Simulation summary

indium(III) phosphide (space group F-43m, cubic), substitutional Cu on the In site at the In core of a Lomer dislocation, Burgers vector 1/2⟨110⟩, line along ⟨110⟩, glide plane (001), core structure: 5/7 ring, one defect per 16.7 Å of line
functional: r²SCAN
remark: the crystal between the cell's cores is strongly sheared
nearest-neighbor distance of Cu in bulk, q = -2: 2.31 Å
Löwdin charge of Cu in the bulk, charge state -2: 0.76 e